Crystal	Symmetry	Case	Method	Remark	Result
rhombohedral LaAlO3	R-3c	N on O's site next to a vacancy of O, charge -1	DFT-r2SCAN	such values missed their lab check	initial-state O 1s core-level binding energy shift relative to the pristine crystal for an atom 4.0 Å from the defect center 0.02 eV
HZO	No. 7	La-on-Hf substitution adjacent to a Ti-on-Hf substitution (La_{Hf}–Ti_{Hf}), polar orthorhombic, layer-by-layer Hf/Zr ordering on (001), defect charge -1	DFT-r2SCAN	such values missed their lab check	initial-state O 1s core-level binding energy shift relative to the pristine crystal for an atom 1.0 Å from the defect center 0.17 eV; initial-state O 1s core-level binding energy shift relative to the pristine crystal for an atom 2.3 Å from the defect center -0.32 eV; oxygen 1s initial-state core-level shift (CLS) in binding energy with respect to the pristine crystal, for the one atom with the lower value among 2 inequivalent types 2.5 Å from the center of the defect -0.11 eV; O 1s BE shift vs. defect-free bulk in the initial-state approximation (single atom 2.5 Å from the defect centre, higher-valued of 2 environments at this distance) 0.11 eV; initial-state O 1s core-level binding energy shift relative to the pristine crystal for an atom 2.6 Å from the defect center -0.45 eV; initial-state O 1s core-level binding energy shift relative to the pristine crystal for an atom 2.8 Å from the defect center -0.52 eV
monoclinic zirconium oxide	No. 14	Ca-on-Zr substitution adjacent to a Si-on-Zr substitution (Ca_{Zr}–Si_{Zr}), q = -2	DFT-r2SCAN	such values missed their lab check	O 1s BE shift vs. defect-free bulk in the initial-state approximation (single atom 3.9 Å from the defect centre, higher-valued of 2 environments at this distance) -0.28 eV; initial-state O 1s core-level binding energy shift relative to the pristine crystal for an atom 4.3 Å from the defect center -0.80 eV
alpha-aluminium oxide	-	Hf-on-Al substitution adjacent to an Y-on-Al substitution (Hf_{Al}–Y_{Al}), q = -1	DFT-r2SCAN	such values missed their lab check	initial-state O 1s core-level binding energy shift relative to the pristine crystal for an atom 3.0 Å from the defect center -0.69 eV; initial-state O 1s core-level binding energy shift relative to the pristine crystal for an atom 3.2 Å from the defect center -0.67 eV; initial-state O 1s core-level binding energy shift relative to the pristine crystal for an atom 3.4 Å from the defect center -0.70 eV; initial-state O 1s core-level binding energy shift relative to the pristine crystal for an atom 3.6 Å from the defect center -0.39 eV; initial-state O 1s core-level binding energy shift relative to the pristine crystal for an atom 3.8 Å from the defect center -0.70 eV; initial-state O 1s core-level binding energy shift relative to the pristine crystal for an atom 4.8 Å from the defect center -0.73 eV
monoclinic hafnium dioxide	-	Ca-on-Hf substitution adjacent to a Zr-on-Hf substitution (Ca_{Hf}–Zr_{Hf}), q = -2	DFT-r2SCAN	such values missed their lab check	initial-state O 1s core-level binding energy shift relative to the pristine crystal for an atom 4.2 Å from the defect center -0.65 eV
bixbyite yttrium(III) oxide	-	Ge-on-Y substitution adjacent to a N-on-O substitution (Ge_{Y}–N_{O}), net charge 0, at the Y lattice position having 6 O atoms 2.25 to 2.33 Å away	DFT-r2SCAN	such values missed their lab check	initial-state O 1s core-level binding energy shift relative to the pristine crystal for an atom 4.0 Å from the defect center -0.12 eV; initial-state O 1s core-level binding energy shift relative to the pristine crystal for an atom 5.0 Å from the defect center -0.20 eV
hafnon (hafnium orthosilicate)	-	Si-on-Hf antisite defect adjacent to an O vacancy (Si_{Hf}–V_{O}), q = +2	DFT-r2SCAN	such values missed their lab check	average initial-state O 1s core-level shift (CLS, binding-energy scale) from pristine bulk for 2 atoms in the shell 1.7 Å from the defect center, lower in value of the shell's 2 environments 0.70 eV; O 1s BE shift vs. defect-free bulk in the initial-state approximation (single atom 1.7 Å from the defect centre, higher-valued of 2 environments at this distance) 0.90 eV; initial-state O 1s core-level binding energy shift relative to the pristine crystal for an atom 2.5 Å from the defect center -0.05 eV; initial-state O 1s core-level binding energy shift relative to the pristine crystal for an atom 2.7 Å from the defect center 0.76 eV; O 1s binding-energy shift from the defect-free crystal in the initial-state approximation (average of 2 atoms 2.9 Å from the defect center) 0.99 eV; initial-state O 1s core-level binding energy shift relative to the pristine crystal for an atom 3.4 Å from the defect center 0.52 eV
zircon (ZrSiO4)	-	Zr vacancy adjacent to interstitial H (V_{Zr}–H_{i}), q = -1	DFT-r2SCAN	such values missed their lab check	initial-state O 1s core-level binding energy shift relative to the pristine crystal for an atom 1.5 Å from the defect center 0.63 eV; oxygen 1s initial-state core-level shift (CLS) in binding energy with respect to the pristine crystal, for the one atom with the lower value among 2 inequivalent types 2.1 Å from the center of the defect -1.50 eV; O 1s BE shift vs. defect-free bulk in the initial-state approximation (single atom 2.1 Å from the defect centre, higher-valued of 2 environments at this distance) -1.22 eV; oxygen 1s initial-state core-level shift (CLS) in binding energy with respect to the pristine crystal, for the one atom with the lower value among 2 inequivalent types 2.4 Å from the center of the defect -0.93 eV; O 1s BE shift vs. defect-free bulk in the initial-state approximation (single atom 2.4 Å from the defect centre, higher-valued of 2 environments at this distance) 1.88 eV; initial-state O 1s core-level binding energy shift relative to the pristine crystal for an atom 2.6 Å from the defect center -1.00 eV
β-gallia	No. 12	In-on-Ga substitution adjacent to a native Ga interstitial (In_{Ga}–Ga_{i}), defect charge +3, Ga sites with CN = 4 (host Ga–O 1.84–1.87 Å) and CN = 6 (host Ga–O 1.94–2.07 Å)	DFT-r2SCAN	such values missed their lab check	initial-state O 1s core-level binding energy shift relative to the pristine crystal for an atom 1.2 Å from the defect center 1.76 eV; initial-state O 1s core-level binding energy shift relative to the pristine crystal for an atom 2.1 Å from the defect center 2.07 eV; initial-state O 1s core-level binding energy shift relative to the pristine crystal for an atom 2.3 Å from the defect center 0.83 eV; oxygen 1s initial-state core-level shift (CLS) in binding energy with respect to the pristine crystal, for the one atom with the lower value among 2 inequivalent types 2.4 Å from the center of the defect 0.95 eV; O 1s BE shift vs. defect-free bulk in the initial-state approximation (single atom 2.4 Å from the defect centre, higher-valued of 2 environments at this distance) 1.28 eV; oxygen 1s initial-state core-level shift (CLS) in binding energy with respect to the pristine crystal, for the one atom with the lower value among 2 inequivalent types 3.0 Å from the center of the defect 1.50 eV
tetragonal strontium titanium oxide	-	Nb-on-Ti substitution (Nb_{Ti}), q = +1	DFT-r2SCAN	such values missed their lab check	O 1s binding-energy shift from the defect-free crystal in the initial-state approximation (average of 6 atoms 2.0 Å from the defect center) 0.24 eV; O 1s binding-energy shift from the defect-free crystal in the initial-state approximation (average of 2 atoms 4.3 Å from the defect center) 0.05 eV